At the DFT-LDA level, Mg₂CdZnSe₄ (space group P4̄m2) shows a hole mass (harmonic mean over directions) of 0.311 m_e. At the mBEEF level, ZnAlAsS (space group R3m) (remark: doubtful: the cell isn't fully relaxed) shows a hole mass (harmonic mean over directions) of 0.321 m_e. At the SCAN+rVV10 level, PtS2O8 (space group C2/m) (remark: doubtful: it relaxed to a cell whose proportions differ from the given one's by over 8%) shows a hole mass (harmonic mean over directions) of 4.064 m_e. According to GGA-PBEsol, Cs₂GeP₂ (space group Ibam) has a hole mass (harmonic mean over directions) of 0.848 m_e, a shear modulus (Hill average) of 8.40 GPa, a Young's modulus (Hill average) of 22.02 GPa, a Poisson's ratio (Hill average) of 0.310 and a longitudinal speed of sound in a polycrystal of 2.763 km/s. According to r²SCAN, ZnScGaSeS₂Te (space group P1) has a hole mass (harmonic mean over directions) of 1.002 m_e, a highest zone-centre vibration of the computed cell of 349.8 cm⁻¹ and an energy of mixing from ZnScGaSe3Te and ZnScGaS3Te in the P1 structure of -1.016 meV/atom. At the HSE06+D3(BJ) level, ScFClI (space group R3m) (remark: doubtful) shows a hole mass (harmonic mean over directions) of 0.525 m_e. According to r²SCAN, Mg₃HgS₂SeTe (space group Cm) (remark: doubtful) has a hole mass (harmonic mean over directions) of 0.685 m_e. According to r²SCAN+D4, CdZn₃SeTe₃ (space group Amm2) has a hole mass (harmonic mean over directions) of 0.237 m_e. At the r²SCAN level, Li₆AgAuO₂ (space group P6̄m2) shows a hole mass (harmonic mean over directions) of 0.147 m_e. According to HSE, ZnHgSeTe (space group Cm) has a hole mass (harmonic mean over directions) of 0.147 m_e. At the GLLB-SC level, Mg₃PI₃ (space group Pm) (remark: doubtful) shows a hole mass (harmonic mean over directions) of 0.793 m_e. According to GGA-PBEsol, NaLiSc2Te4 (space group I-4) has a hole mass (harmonic mean over directions) of 2.671 m_e, a shear modulus (Hill average) of 3.61 GPa, a Young's modulus (Hill average) of 10.28 GPa, an elastic constant C11 of 30.07 GPa and an elastic constant C12 of 20.48 GPa. According to r²SCAN, Rb₂Li₂SnO₄ (space group C2/m) has a hole mass (harmonic mean over directions) of 2.082 m_e. At the r²SCAN level, KRb3AuICl2 (space group Pm) (remark: doubtful) shows a hole mass (harmonic mean over directions) of 2.305 m_e. At the GGA-PBEsol level, RbAuSeS (space group Pmc2₁) shows a hole mass (harmonic mean over directions) of 4.137 m_e, a shear modulus (Hill average) of 12.09 GPa, a Young's modulus (Hill average) of 31.10 GPa, a highest zone-centre vibration of the computed cell of 314.1 cm⁻¹, an energy of mixing from RbAuS2 and RbAuSe2 in the P4/mbm structure of 2.781 meV/atom and a Poisson's ratio (Hill average) of 0.286. At the PBEsol+D3(BJ) level, MgHgS₂ (space group Pmc2₁) shows a hole mass (harmonic mean over directions) of 0.428 m_e. According to vdW-DF3-opt2, Cd₂ZrO₄ (space group Imma) has a hole mass (harmonic mean over directions) of 1.489 m_e. According to GGA-PBEsol, Rb₄IBr₃F₄ (space group Amm2) has a hole mass (harmonic mean over directions) of 1.873 m_e, a shear modulus (Hill average) of 7.57 GPa, a Young's modulus (Hill average) of 20.25 GPa, a highest zone-centre vibration of the computed cell of 288.7 cm⁻¹, an energy of mixing from RbBrF and RbIF in the I4/mmm structure of -3.499 meV/atom and a Poisson's ratio (Hill average) of 0.337. At the AM05 level, Cd3Al3Sb2AsSe3 (space group Cm) shows a hole mass (harmonic mean over directions) of 0.185 m_e. According to TASK, CsMgBeI₅ (space group P1) (remark: doubtful) has a hole mass (harmonic mean over directions) of 1.951 m_e. According to GLLB-SC, BaZn₂P₂ (space group P3̄m1) (with the lattice vectors of SrZn₂P₂) has a hole mass (harmonic mean over directions) of 0.241 m_e. At the HSE06+D3(BJ) level, W₃MoS₄O₄ (space group Pm) shows a hole mass (harmonic mean over directions) of 0.467 m_e, a shear modulus (Hill average) of 61.83 GPa, a Young's modulus (Hill average) of 153.4 GPa, a highest zone-centre vibration of the computed cell of 669.1 cm⁻¹, an energy of mixing from W3MoS8 and W3MoO8 in the Pmm2 structure of 59.94 meV/atom and a Poisson's ratio (Hill average) of 0.241. According to optB88-vdW, Ca3SbIBr2 (space group P4/mmm) has a hole mass (harmonic mean over directions) of 0.308 m_e. According to rVV10, HgHCl (space group P1) has a hole mass (harmonic mean over directions) of 1.641 m_e.